Q: What does DFT (LDA) give for chalcopyrite LiGaTe2 (I-42d)?
A: The computed lowest direct bandgap is 1.742 eV.
Measurements on it find a band gap of 2.41 eV (chalcopyrite, single crystal, 298 K).

Task: estimate the optB88-vdW result for a two-dimensional structure of TiMoTe4.
Answer: DOS near EF (about ±0.2 eV) 0.709 states/eV per atom

Q: What does DFT (PBEsol) give for a sheet of PbI2?
A: The electron affinity χ is 3.87 eV.

Task: estimate the DFT (PBEsol) result for BAl3N4 (C2/m).
Answer: hole effective mass (harmonic mean over directions) 0.863 m₀

Task: estimate the revPBE result for SnSi2O6 (No. 21).
Answer: computed bandgap energy 3.10 eV

Q: What does PET-MAD-S 1.6 (machine-learned potential) give for NbZr2O6 (No. 71) (ε_biax = -2.4% in the (001) plane)?
A: The strain energy per atom is 19.41 meV atom⁻¹ and the average in-plane stress (tensile positive) is -12.46 GPa.

Task: estimate the PET-OMat-S (machine-learned potential) result for HfTaC2 (No. 115) (ε_biax = -2% in the (100) plane).
Answer: strain energy per atom 9.725 meV atom⁻¹ and average in-plane stress (tensile positive) -4.972 GPa

Task: estimate the DFT (LDA) result for AgCu5Sn2 (No. 6) (uniaxial strain ∥ [100]: -1.5%).
Answer: V/N 14.1 Å³ per atom